Simulation summary

* Mn2Co (Imma): r2SCAN shear modulus G 85.4 GPa, Young's modulus E 208 GPa, Poisson ratio 0.22, density 7.43 g cm⁻³, incompressibility K 123 GPa, elastic anisotropy (universal index) 1.2
* Sc4SiSeS2 (P2/m, No. 10): r2SCAN shear modulus G 61.3 GPa, Young's modulus E 150 GPa, Poisson ratio 0.23, density 3.81 g cm⁻³, incompressibility K 91.1 GPa, elastic anisotropy (universal index) 0.45
* Cr4ZnGaN2 (P-6m2, No. 187): r2SCAN shear modulus G 107 GPa, Young's modulus E 256 GPa, Poisson ratio 0.20, density 6.62 g cm⁻³, incompressibility K 141 GPa, elastic anisotropy (universal index) 0.03
* Ca5Si3F (I4/mcm): r2SCAN shear modulus G 36.3 GPa, Young's modulus E 87.4 GPa, Poisson ratio 0.20, density 2.36 g cm⁻³, incompressibility K 49.2 GPa, elastic anisotropy (universal index) 0.11